DFT results

tetragonal Pu₂Rh₂In (space group P4/mbm) was studied in r²SCAN, where its density of states within about 0.2 eV of the Fermi level equals 1.230 states/eV per atom, its spin polarisation near the Fermi level equals 65.84 % and its largest spin moment on one atom equals 4.672 μB.